Calculated properties

KH2PO4 (I-42d) / r²SCAN (remark: has imaginary modes; without LO-TO splitting) / maximum zone-center phonon frequency (no LO-TO splitting) 1387 1/cm
Ba3SrNb2O9 (P-3m1), electrons / HSE06+SOC / thermopower S with 1e+18 carriers/cm³ at 600 K -739 μV K⁻¹ / thermopower S with 1e+19 carriers/cm³ at 600 K -540 μV K⁻¹ / thermopower S with 1e+20 carriers/cm³ at 600 K -343 μV K⁻¹ / thermopower S with 1e+21 carriers/cm³ at 600 K -151 μV K⁻¹